Simulation summary

Within PBEsol, EuPtAlGa2 in C2 is found to have a net moment of 1.37 μB per atom.
Within PBE, a B2 CoFe(1 1 0) slab in Pm-3m (t_film = 11.9 Å) is found to have a net moment of 2.22 μB per atom.
Within PBEsol, intermetallic Co4NiCu in Cm is found to have a net moment of 1.20 μB per atom.
magnesium cobalt fluoride (MgCoF4) in Cmmm was studied in PBEsol+U, where its net moment equals 0.50 μB per atom.